## GdHBrF in R-3m, No. 166
r2SCAN+rVV10 results
Weiss temperature: -14 K

## MnS2O6F2 in P-3
r2SCAN+U+rVV10 results
Weiss temperature: -3.3 K